r2SCAN predicts that melt-quenched amorphous Hf0.62Mg0.14Al0.13La0.11O1.74 (remark: a learned potential made the glass) has a static dielectric constant of 19.1.

r²SCAN+rVV10 predicts that melt-quenched amorphous Zr0.82Si0.18Ox (remark: a learned potential made the glass) has a density of 5.034 g/cm³, a Young's modulus of 138 GPa, a mean coordination of the cations of 6.16, a mean bond length of 2.080 Å and a formation energy of -3.53 eV/atom.

r²SCAN with HSE06's shift gives melt-quenched amorphous Si0.49Te0.37Ge0.14 (remark: a learned potential made the glass; this method failed a lab check: Tauc gap, between like materials) a theoretical Tauc gap of 0.896 eV.

r²SCAN+rVV10 predicts that melt-quenched amorphous zirconium silicon oxynitride (Si/(Zr+Si) = 0.31, N/(N+O) = 0.13) (remark: a learned potential made the glass) has a density of 4.537 g/cm³, a Young's modulus of 116 GPa, a mean coordination of the cations of 5.49, a mean bond length of 2.025 Å and a formation energy of -3.13 eV/atom.

r²SCAN with HSE06's shift gives melt-quenched amorphous Al0.39Hf0.33Ti0.28O1.81 (remark: a learned potential made the glass) a theoretical Tauc gap of 4.44 eV and a refractive index at 633 nm of 2.054.

r2SCAN gives melt-quenched amorphous Zn0.41Mg0.3In0.29O1.15 (remark: a learned potential made the glass) a static dielectric constant of 13.4.

r²SCAN with HSE06's shift gives melt-quenched amorphous In0.56Ge0.29W0.15O1.87 (remark: a learned potential made the glass) a theoretical Tauc gap of 3.56 eV and a refractive index at 633 nm of 2.009.

r²SCAN+rVV10 gives melt-quenched amorphous Hf0.89Ti0.11Ox (remark: a learned potential made the glass) a density of 8.689 g/cm³, a Young's modulus of 140 GPa, a mean coordination of the cations of 6.28, a mean bond length of 2.087 Å and a formation energy of -3.68 eV/atom.